{"compound": "Cu2GePd6", "space_group": "C2/m, no. 12", "method": "PBEsol", "formation energy per atom [eV atom⁻¹]": -0.24}
{"compound": "Cu5Al4", "space_group": "I4/mmm", "system": "(110) surface, 22.2 Å film", "method": "r2SCAN", "vacuum work function [eV]": 4.52}
{"compound": "Cu3SbSe2Te2", "space_group": "C2, no. 5", "method": "r2SCAN", "remark": "doubtful: it includes the strain energy of another functional's geometry", "formation energy per atom [eV atom⁻¹]": -0.16}
{"compound": "Ni4PdSc", "space_group": "F-43m, no. 216", "method": "MS2", "near-Fermi-level density of states (DOS, window half-width ≈ 0.4 eV) [states/eV per atom]": 1.067}
{"compound": "hafnium triselenide", "system": "two-dimensional (2D) nanosheet", "method": "PBEsol", "E_vac − E_VBM [eV]": 5.17}
{"compound": "CN4Ti5", "space_group": "I4/mmm, no. 139", "system": "(110)-oriented surface, thickness t = 6.3 Å", "method": "r²SCAN+rVV10", "surface energy [J/m²]": 1.81}
{"compound": "CdMg3S2Se2Te4Zn4", "space_group": "P1, no. 1", "method": "PBEsol", "mixing energy relative to Zn2Cd2SSeTe2 and Mg2Zn2SSeTe2 in the P-4 structure [meV atom⁻¹]": -0.148, "orientationally averaged effective hole mass (harmonic average) [m_e]": 0.357}
{"compound": "AgSc6Zr2", "system": "thin (10-10)-oriented layer, approximately 15 Å thick, indexed in the ordered unit cell, with Lu on the outermost Sc sites", "method": "PBEsol", "mean nearest-neighbour (NN) spacing [angstrom]": 2.934, "thickness excluding van der Waals radii [angstrom]": 12.99, "first-neighbor distance from a substitutional site to the film's host atoms [angstrom]": 3.101}
{"compound": "CaGeZn", "space_group": "P63/mmc, no. 194", "system": "neutral Zn-on-Ge antisite, 24-site supercell", "method": "vdW-DF3-opt2", "near-Fermi-level density of states (DOS, window half-width ≈ 0.4 eV) [states/eV per atom]": 0.301}
{"compound": "CaRh8Sr3", "space_group": "Cm, no. 8", "system": "neutral missing Sr atom (next to 12 Rh and 4 Sr), 36-site supercell", "method": "r2SCAN", "average nearest-neighbor outward relaxation at the defect site [angstrom]": -0.031, "maximum change in position of a host atom [angstrom]": 0.518}
{"compound": "IrNiY2", "space_group": "P21/m, no. 11", "system": "(010)-oriented surface, thickness t = 6.1 Å", "method": "r²SCAN+rVV10", "calculated VBM–CBM gap [eV]": 0.00}
{"compound": "CNNb2", "space_group": "P63/mmc, no. 194", "system": "(11-20)-oriented surface, thickness t = 6.2 Å", "method": "r²SCAN+SOC", "vacuum work function [eV]": 3.69}
{"compound": "LiPd4Sb3Sr2", "space_group": "P-4m2, no. 115", "method": "TM", "near-Fermi-level density of states (DOS, window half-width ≈ 0.4 eV) [states/eV per atom]": 0.451}
{"compound": "Co3Ru2", "system": "thin (100)-oriented layer, approx. thickness: 11 Å, orientation: {211} (parent cubic basis), substitution: Cu for outermost Ru", "method": "HISS", "remark": "doubtful", "vacuum work function [eV]": 4.37}
{"compound": "Fe5Ir", "space_group": "Cmmm, no. 65", "system": "(100)-oriented surface, thickness t = 6.1 Å", "method": "r2SCAN", "remark": "doubtful: it includes the strain energy of another functional's geometry", "surface energy [J/m²]": 2.55}
{"compound": "C6CaMg3", "space_group": "Pm, no. 6", "method": "HSE06", "polycrystalline shear modulus in the Voigt-Reuss-Hill approximation [GPa]": 33.69, "VRH Young's modulus [GPa]": 89.29, "mixing energy relative to Mg2C3 and Ca2C3 in the Pnnm structure [meV atom⁻¹]": 23.98, "polycrystalline Poisson's ratio ν (Hill average)": 0.325, "isotropic aggregate VP [km/s]": 7.598, "aggregate shear-wave velocity VS [km/s]": 3.868}
{"compound": "NiSe4Y5", "space_group": "I4/m, no. 87", "system": "Br incorporated on the Se sublattice, 1 of 12 replaced", "method": "PBEsol", "energy of substitution [eV]": 1.00}
{"compound": "AlBP2", "space_group": "Pmn21, no. 31", "method": "r²SCAN+D3(BJ)", "formation energy per atom [eV atom⁻¹]": -0.36}
{"compound": "Na2ZrF6", "space_group": "P-31m", "system": "neutral Na vacancy, 27-atom cell", "method": "r2SCAN", "calculated widest band gap in the vicinity of the Fermi level [eV]": 7.366, "calculated E_gap (HOMO-LUMO) [eV]": 0.000}
{"compound": "CrW", "space_group": "P4/nmm, no. 129", "method": "HSE06", "near-Fermi-level density of states (DOS, window half-width ≈ 0.2 eV) [states/eV per atom]": 0.293, "mean Fermi speed [10⁵ m/s]": 4.261}
{"compound": "Al2B5N7", "space_group": "Cm, no. 8", "method": "HSE12", "calculated widest band gap in the vicinity of the Fermi level [eV]": 3.507, "calculated E_gap (HOMO-LUMO) [eV]": 3.507}
{"compound": "InNZr2", "space_group": "P63/mmc, no. 194", "system": "Cl incorporated on the N sublattice, 1 of 8 replaced", "method": "PBEsol", "near-Fermi-level density of states (DOS, window half-width ≈ 0.4 eV) [states/eV per atom]": 0.431}
{"compound": "CaMgLa2", "space_group": "P4/mmm", "system": "Sr substituting for Ca, 1 in 8", "method": "LDA", "remark": "doubtful: it includes the strain energy of another functional's geometry", "energy of substitution [eV]": 0.25}
{"compound": "caesium uranate", "space_group": "I4/mmm, no. 139", "system": "(100)-oriented surface, thickness t = 4.4 Å", "method": "HSE06", "mean nearest-neighbour (NN) spacing [angstrom]": 2.280, "separation of the film's two opposite outermost atomic planes [angstrom]": 2.642, "closest atom–atom distance [angstrom]": 1.870}
{"compound": "Cu2CdGeS3Te", "space_group": "Cm", "system": "As substituting for S (site 1 of 2), 1 in 12", "method": "r2SCAN", "energy of substitution [eV]": 1.36}
{"compound": "half-Heusler NiSbSc", "system": "(110)-oriented surface, thickness t = 6.4 Å", "method": "LDA", "remark": "doubtful: it includes the strain energy of another functional's geometry", "surface energy [J/m²]": 1.82}
{"compound": "Ca5Ge3H", "space_group": "I4/mcm, no. 140", "method": "r2SCAN", "near-Fermi-level density of states (DOS, window half-width ≈ 0.4 eV) [states/eV per atom]": 0.471}
{"compound": "CaCo2Si2N", "space_group": "I4/mmm", "method": "r2SCAN", "near-Fermi-level density of states (DOS, window half-width ≈ 0.4 eV) [states/eV per atom]": 0.456}
{"compound": "MgCd3O4", "space_group": "Pmmm", "method": "AM05", "near-Fermi-level density of states (DOS, window half-width ≈ 0.4 eV) [states/eV per atom]": 0.134}
{"compound": "C6NbTi5", "space_group": "P-3m1, no. 164", "system": "neutral missing C atom (site 2 of 3), 48-atom simulation cell, with respect to the elemental phases", "method": "MACE-MPA-0 (machine-learned potential)", "ΔEf [eV]": 0.65}
{"compound": "Ir3V2Zn", "space_group": "P4/mmm, no. 123", "method": "PET-OMat-S (machine-learned potential)", "formation energy per atom [eV atom⁻¹]": -0.44}
{"compound": "Sc2GaAlO6", "space_group": "R-3", "method": "MS0", "orientationally averaged effective hole mass (harmonic average) [m_e]": 1.206}